compound & space group & method & result \\
\hline
lutetium yttrium aluminum oxide LuYAl₂O₆ & Ibca & r2SCAN & density 5.99 g/cm³; energy above competing phases 37 meV/atom; cohesive energy 6.84 eV/atom \\
GeSi₄Ti₁₁ & I422 & r2SCAN & density 4.70 g/cm³; energy above competing phases 45 meV/atom; cohesive energy 5.25 eV/atom; states at Fermi level 0.53 per eV per atom \\
lithium magnesium hafnium nitride LiMg₂Hf₉N₁₂ & P3̄m1 & r2SCAN & density 11.30 g/cm³; energy above competing phases -8 meV/atom; cohesive energy 6.82 eV/atom; states at Fermi level 0.13 per eV per atom \\
CuLi₂NdOSe₂ & P4/nmm & r2SCAN+rVV10 & density 5.43 g/cm³ \\